Computed values

Compound	Space group	Functional	Result
K2SiO2(NH2)2	P21/c	r2SCAN shifted to the HSE06 gap	static index of refraction (electronic only) 1.60; optical permittivity ε_opt 2.56; refractive index at 589 nm 1.62; birefringence Δn at long wavelengths 0.004; birefringence value (Δn) at λ = 589 nm 0.006; νd 59
C10H7NS	P-1	r2SCAN+rVV10 shifted to the HSE06 gap	static index of refraction (electronic only) 1.88; optical permittivity ε_opt 3.52; refractive index at 589 nm 1.95; birefringence Δn at long wavelengths 0.507; birefringence value (Δn) at λ = 589 nm 0.586; νd 16
Fr2LiPuBr6	Fm-3m	r2SCAN+rVV10 shifted to the HSE06 gap	static index of refraction (electronic only) 1.75; optical permittivity ε_opt 3.07; refractive index at 589 nm 1.78; νd 43; photon energy hν at the 1 per micron onset of direct absorption 3.73 eV; calculated onset–gap separation (E_onset − E_gap) 0.37 eV
Li3TaSeS3	R3m	r2SCAN+rVV10 shifted to the HSE06 gap	static index of refraction (electronic only) 1.95; optical permittivity ε_opt 3.81; refractive index at 589 nm 2.03; birefringence Δn at long wavelengths 0.046; birefringence value (Δn) at λ = 589 nm 0.062; νd 16
SnTe2	Ibam	r2SCAN+rVV10 shifted to the HSE06 gap	static index of refraction (electronic only) 3.03; optical permittivity ε_opt 9.15; refractive index at 589 nm 3.65; birefringence Δn at long wavelengths 0.363; birefringence value (Δn) at λ = 589 nm 0.311; photon energy hν at the 1 per micron onset of direct absorption 1.50 eV
NaTaO2	P63/mmc	r2SCAN shifted to the HSE06 gap	static index of refraction (electronic only) 2.59; optical permittivity ε_opt 6.70; refractive index at 589 nm 2.86; birefringence Δn at long wavelengths 0.823; birefringence value (Δn) at λ = 589 nm 1.129; photon energy hν at the 1 per micron onset of direct absorption 2.59 eV
A-site-ordered perovskite YCu3Co4O12	-	r2SCAN+U shifted to the HSE06 gap	static index of refraction (electronic only) 2.76; optical permittivity ε_opt 7.62; refractive index at 589 nm 3.12; photon energy hν at the 1 per micron onset of direct absorption 2.25 eV; calculated onset–gap separation (E_onset − E_gap) 0.05 eV; photon energy hν at the 10 per micron onset of direct absorption 2.69 eV
olivine-type LiCoAsO4	-	r2SCAN+U shifted to the HSE06 gap	static index of refraction (electronic only) 1.81; optical permittivity ε_opt 3.28; refractive index at 589 nm 1.84; birefringence Δn at long wavelengths 0.052; birefringence value (Δn) at λ = 589 nm 0.052; νd 42
CsKCoBr4	P21/m	r2SCAN+U+rVV10 shifted to the HSE06 gap	static index of refraction (electronic only) 1.73; optical permittivity ε_opt 2.99; refractive index at 589 nm 1.76; birefringence Δn at long wavelengths 0.017; birefringence value (Δn) at λ = 589 nm 0.018; νd 31
BaPmAgTe3	Cmcm	r2SCAN+rVV10 shifted to the HSE06 gap	static index of refraction (electronic only) 2.84; optical permittivity ε_opt 8.04; refractive index at 589 nm 3.25; birefringence Δn at long wavelengths 0.071; birefringence value (Δn) at λ = 589 nm 0.033; photon energy hν at the 1 per micron onset of direct absorption 1.70 eV
Tl2AgICl6	C2/m	r2SCAN+rVV10 shifted to the HSE06 gap	static index of refraction (electronic only) 2.55; optical permittivity ε_opt 6.50; refractive index at 589 nm 3.46; birefringence Δn at long wavelengths 1.188; birefringence value (Δn) at λ = 589 nm 2.634; photon energy hν at the 1 per micron onset of direct absorption 1.67 eV
Sr8Bi4OF2	I4/mmm	r2SCAN shifted to the HSE06 gap with spin–orbit coupling	static index of refraction (electronic only) 2.84; optical permittivity ε_opt 8.05; refractive index at 589 nm 3.32; birefringence Δn at long wavelengths 0.133; birefringence value (Δn) at λ = 589 nm 0.059; photon energy hν at the 1 per micron onset of direct absorption 1.11 eV
Na2Mn3Br6Cl2	R-3m	r2SCAN+U+rVV10 shifted to the HSE06 gap	static index of refraction (electronic only) 1.80; optical permittivity ε_opt 3.22; refractive index at 589 nm 1.83; birefringence Δn at long wavelengths 0.012; birefringence value (Δn) at λ = 589 nm 0.013; νd 33
Ba2LuPaO6	Fm-3m	r2SCAN shifted to the HSE06 gap	static index of refraction (electronic only) 1.93; optical permittivity ε_opt 3.74; refractive index at 589 nm 1.96; νd 47; photon energy hν at the 1 per micron onset of direct absorption 6.13 eV; calculated onset–gap separation (E_onset − E_gap) 0.74 eV
Ca6Pb2NH	Fm-3m	r2SCAN shifted to the HSE06 gap	static index of refraction (electronic only) 3.56; optical permittivity ε_opt 12.7; refractive index at 589 nm 3.93; photon energy hν at the 1 per micron onset of direct absorption 1.04 eV; calculated onset–gap separation (E_onset − E_gap) 0.00 eV; photon energy hν at the 10 per micron onset of direct absorption 1.38 eV
Mn2Fe3Sb(PO4)6	R3	r2SCAN+U shifted to the HSE06 gap	static index of refraction (electronic only) 1.74; optical permittivity ε_opt 3.04; refractive index at 589 nm 1.78; birefringence Δn at long wavelengths 0.022; birefringence value (Δn) at λ = 589 nm 0.021; νd 24